Calculated properties

Within transition-state theory on HSE06-D3(BJ)//r2SCAN+rVV10, the reaction [C5H7O2]* + HfCl4 → Cl* + [C5H7O2]HfCl3* at a full inhibitor layer of acetylacetone (enol) (bound by Hacac + OH* → C5H7O2* + H2O; 3.1 per nm²), less one molecule per cell, on amorphous Ta₂O₅ with 4.7×10¹⁴ OH/cm² (10 Pa gas pressure, 1.27 nm² cell) (remark: not checked against measurements; a higher saddle may lie on the way; from a constrained structure, not a true saddle; one patch of a glass that a learned potential made; the product can fall back, so it assumes a further step that takes 1 s; the slab has a lower form; with estimated vibrations) is found to have a lg(r_net / s⁻¹) per site, competing pathways excluded, T = 150 °C of -20.1, a lg(r_net / s⁻¹) per site, competing pathways excluded, T = 250 °C of -16.2 and a lg(r_net / s⁻¹) per site, competing pathways excluded, T = 350 °C of -13.6.